Simulation summary

| Crystal | Symmetry | Method | Remark | Result |
|---|---|---|---|---|
| In₄AuCuSc₆ | I4/mmm | PBEsol | - | longitudinal wave speed c_L in a polycrystal 4.484 km/s; polycrystalline shear wave velocity 2.410 km/s; Debye characteristic temperature from elastic data 293.3 K |
| CsRbIn2I4 | C2 | PBEsol | - | longitudinal wave speed c_L in a polycrystal 1.783 km/s; polycrystalline shear wave velocity 0.835 km/s; Debye characteristic temperature from elastic data 77.85 K |
| AgNaS | F-43m | PET-OMAD-S (machine-learned potential) | - | longitudinal wave speed c_L in a polycrystal 3.747 km/s; polycrystalline shear wave velocity 1.837 km/s; Debye characteristic temperature from elastic data 226.7 K |
| CuPdScY | F-43m | SevenNet-0 (machine-learned potential) | - | longitudinal wave speed c_L in a polycrystal 3.978 km/s; polycrystalline shear wave velocity 1.413 km/s; Debye characteristic temperature from elastic data 176.8 K |
| Ag2Sb | C2/c | PBEsol | - | longitudinal wave speed c_L in a polycrystal 3.330 km/s; polycrystalline shear wave velocity 1.075 km/s; Debye characteristic temperature from elastic data 135.0 K |
| Sn₃Ge₂Si₃ | Cm | PET-OMat-S (machine-learned potential) | - | longitudinal wave speed c_L in a polycrystal 4.729 km/s; polycrystalline shear wave velocity 2.821 km/s; Debye characteristic temperature from elastic data 310.5 K |
| Sc₂C | Fd-3m | PET-OMAD-S (machine-learned potential) | - | longitudinal wave speed c_L in a polycrystal 6.291 km/s; polycrystalline shear wave velocity 3.537 km/s; Debye characteristic temperature from elastic data 454.0 K |
| In₂HgTe₃Se | Cm | PBEsol | - | longitudinal wave speed c_L in a polycrystal 2.758 km/s; polycrystalline shear wave velocity 1.498 km/s; Debye characteristic temperature from elastic data 154.9 K |
| Mo6RhAg | Pm-3 | PET-OMat-S (machine-learned potential) | - | longitudinal wave speed c_L in a polycrystal 5.440 km/s; polycrystalline shear wave velocity 2.474 km/s; Debye characteristic temperature from elastic data 331.6 K |
| Y₄S₄TeSe | C2/m | PBEsol | - | longitudinal wave speed c_L in a polycrystal 4.541 km/s; polycrystalline shear wave velocity 2.449 km/s; Debye characteristic temperature from elastic data 268.2 K |
| Hg₃ZnCu₄La₂ | C222 | PBEsol | - | longitudinal wave speed c_L in a polycrystal 3.342 km/s; polycrystalline shear wave velocity 1.413 km/s; Debye characteristic temperature from elastic data 176.3 K |
| GaAuV₄ | Cmmm | PBEsol | - | longitudinal wave speed c_L in a polycrystal 5.340 km/s; polycrystalline shear wave velocity 2.537 km/s; Debye characteristic temperature from elastic data 352.8 K |
| ZnSbSe | Pmn2₁ | PBEsol | - | longitudinal wave speed c_L in a polycrystal 3.590 km/s; polycrystalline shear wave velocity 1.663 km/s; Debye characteristic temperature from elastic data 197.4 K |
| Ga₂CuLiSe₂S₂ | C2 | PBEsol | - | longitudinal wave speed c_L in a polycrystal 4.662 km/s; polycrystalline shear wave velocity 2.465 km/s; Debye characteristic temperature from elastic data 300.9 K |
| AgYBaSTeSe | Cmc2₁ | r2SCAN | - | longitudinal wave speed c_L in a polycrystal 3.807 km/s; polycrystalline shear wave velocity 2.174 km/s; Debye characteristic temperature from elastic data 237.2 K |
| Ir7Sn | Fm-3m | PET-MAD-S 1.6 (machine-learned potential) | - | longitudinal wave speed c_L in a polycrystal 4.882 km/s; polycrystalline shear wave velocity 2.771 km/s; Debye characteristic temperature from elastic data 374.1 K |
| PbRh₂Y₂Si | Imma | PBEsol | - | longitudinal wave speed c_L in a polycrystal 4.248 km/s; polycrystalline shear wave velocity 2.281 km/s; Debye characteristic temperature from elastic data 277.0 K |
| Al₄CaSrO₈ | F-43m | rigid-ion Morse (force field) | - | longitudinal wave speed c_L in a polycrystal 7.193 km/s; polycrystalline shear wave velocity 2.140 km/s; Debye characteristic temperature from elastic data 323.3 K |
| NbGaO₄ | I-4 | PBEsol | doubtful | longitudinal wave speed c_L in a polycrystal 5.637 km/s |
| BiLa₄SbO₄ | Cmmm | PBEsol | - | longitudinal wave speed c_L in a polycrystal 3.989 km/s; polycrystalline shear wave velocity 2.184 km/s; Debye characteristic temperature from elastic data 256.8 K |
| Be₄Na₄As₃P | Imm2 | HSE06 | - | longitudinal wave speed c_L in a polycrystal 5.844 km/s; polycrystalline shear wave velocity 3.590 km/s; Debye characteristic temperature from elastic data 447.4 K |
| AlLiRbCsH₆ | P3m1 | PBEsol | - | longitudinal wave speed c_L in a polycrystal 3.614 km/s; polycrystalline shear wave velocity 2.164 km/s; Debye characteristic temperature from elastic data 289.8 K |
| PtNi2Zn | I-4m2 | PBEsol | - | longitudinal wave speed c_L in a polycrystal 4.867 km/s; polycrystalline shear wave velocity 2.338 km/s; Debye characteristic temperature from elastic data 339.7 K |
| GaIrBe₄ | F-43m | SevenNet-0+D3(BJ) (machine-learned potential) | - | longitudinal wave speed c_L in a polycrystal 5.884 km/s; polycrystalline shear wave velocity 2.918 km/s; Debye characteristic temperature from elastic data 462.8 K |
| Bi2In2SO5 | P1 | PBEsol | - | longitudinal wave speed c_L in a polycrystal 4.025 km/s; polycrystalline shear wave velocity 1.966 km/s; Debye characteristic temperature from elastic data 259.4 K |
| AgPdTi₆ | Pm-3 | EAM (force field) | - | longitudinal wave speed c_L in a polycrystal 4.640 km/s; polycrystalline shear wave velocity 1.639 km/s; Debye characteristic temperature from elastic data 211.8 K |
| Cu₄AgLa | F-43m | PET-OMat-S (machine-learned potential) | - | longitudinal wave speed c_L in a polycrystal 3.735 km/s; polycrystalline shear wave velocity 1.651 km/s; Debye characteristic temperature from elastic data 219.1 K |
| ZnScCd₂ | F-43m | PET-OMat-S (machine-learned potential) | - | longitudinal wave speed c_L in a polycrystal 3.726 km/s; polycrystalline shear wave velocity 1.898 km/s; Debye characteristic temperature from elastic data 234.2 K |
| InAgTi₃Zr₃ | R3 | HSE06 | - | longitudinal wave speed c_L in a polycrystal 5.291 km/s; polycrystalline shear wave velocity 3.004 km/s; Debye characteristic temperature from elastic data 368.6 K |
| MgScCu2 | Fm-3m | PET-OMAD-S (machine-learned potential) | - | longitudinal wave speed c_L in a polycrystal 5.095 km/s; polycrystalline shear wave velocity 2.750 km/s; Debye characteristic temperature from elastic data 365.2 K |
| SnAu₂Ag₂ | Cm | PBEsol | - | longitudinal wave speed c_L in a polycrystal 3.363 km/s; polycrystalline shear wave velocity 1.347 km/s; Debye characteristic temperature from elastic data 173.5 K |
| BiBa₃O | Pm-3m | PET-OMAD-S (machine-learned potential) | - | longitudinal wave speed c_L in a polycrystal 3.206 km/s; polycrystalline shear wave velocity 1.859 km/s; Debye characteristic temperature from elastic data 194.9 K |